Computed values

crystal; case; method; remark; result
OSG (SiCOH) with one methyl group per three Si atoms (modeled as Si30C10O55H30); reaction Si-CH3 + CH3OH → Si-OCH3 + CH4 of one molecule with one Si-CH3 bond, at one 1.83 Å bond picked as typical, with the attacked Si bonded to O at 1.61, O at 1.62, O at 1.64 and C at 1.83 Å, and the leaving C to 3 H and 1 Si at angles of 110°, 111° and 112° to the bond; transition-state theory on r²SCAN+rVV10; "not checked against measurements; the glass is a bond-switching model; no tunnelling or back reaction"; log10 of the pre-exponential factor in s⁻¹ at 900 °C, including the zero-point contribution 13.3
Si22C22O33H66 model of organosilicate glass (SiCOH) with a methyl-to-silicon ratio of 1; reaction Si-O + CH3OH → Si-OCH3 + H-O of one molecule with one Si-O bond, at one 1.63 Å bond picked as typical, with the attacked Si bonded to 3 O and 1 C, and the leaving O to 2 Si at an angle of 130° to the bond; transition-state theory on r²SCAN+rVV10; "not checked against measurements; the glass is a bond-switching model; no tunnelling or back reaction"; "log10 of the pre-exponential factor in s⁻¹ at 25 °C, including the zero-point contribution 13.6; log10 of the rate constant in s⁻¹ from the pre-reaction complex at 400 °C -1.4; log10(r/s⁻¹) for the per-bond rate r at 400 °C and an equilibrium gas pressure of 1 bar -6.3; log10 of the pre-exponential factor in s⁻¹ at 400 °C, including the zero-point contribution 12.8; log10 of the rate constant in s⁻¹ from the pre-reaction complex at 900 °C 4.4; log10(r/s⁻¹) for the per-bond rate r at 900 °C and an equilibrium gas pressure of 1 bar -1.6"
amorphous hydrogenated silicon carbide (a-SiC:H) containing 42 at.% hydrogen (Si40C44H60 model); reaction Si-Si + HBr → Si-Br + H-Si of one molecule with one Si-Si bond, at one 2.39 Å bond picked as typical, with the attacked Si bonded to 1 H, 2 C and 1 Si, and the leaving Si to 2 C and 2 Si at angles of 95°, 115° and 130° to the bond; transition-state theory on r²SCAN+rVV10; "not checked against measurements; the glass is a bond-switching model; the highest of 2 saddles; no tunnelling or back reaction"; "log10 of the pre-exponential factor in s⁻¹ at 25 °C, including the zero-point contribution 13.8; log10 of the rate constant in s⁻¹ from the pre-reaction complex at 400 °C -0.5; log10(r/s⁻¹) for the per-bond rate r at 400 °C and an equilibrium gas pressure of 1 bar -12.5; log10 of the pre-exponential factor in s⁻¹ at 400 °C, including the zero-point contribution 13.2; log10 of the rate constant in s⁻¹ from the pre-reaction complex at 900 °C 5.2; log10(r/s⁻¹) for the per-bond rate r at 900 °C and an equilibrium gas pressure of 1 bar -4.7"
a-SiO2 after densification; reaction Si-O + HCl → Si-Cl + H-O of one molecule with one Si-O bond, at one 1.62 Å bond picked as typical, with the attacked Si bonded to 4 O, and the leaving O to 2 Si at an angle of 137° to the bond; transition-state theory on r²SCAN+rVV10; "not checked against measurements; the glass is a bond-switching model; the highest of 2 saddles; rough, as the saddle's unstable mode wasn't resolved; no tunnelling or back reaction"; "log10 of the pre-exponential factor in s⁻¹ at 25 °C, including the zero-point contribution 11.1; log10 of the rate constant in s⁻¹ from the pre-reaction complex at 400 °C 2.4; log10(r/s⁻¹) for the per-bond rate r at 400 °C and an equilibrium gas pressure of 1 bar -15.6; log10 of the pre-exponential factor in s⁻¹ at 400 °C, including the zero-point contribution 11.8; log10 of the rate constant in s⁻¹ from the pre-reaction complex at 900 °C 6.6; log10(r/s⁻¹) for the per-bond rate r at 900 °C and an equilibrium gas pressure of 1 bar -6.9"